Computed values

Compound & System & Method & r$_{min}$(Bi–N), charge state q = -4 [Å] & Δr(Bi) from the lattice site, q = -4 [Å] \\
\hline
aluminum nitride (AlN) & Bi-for-Al substitution & DD-RSH-CAM & 2.33 & 0.48 \\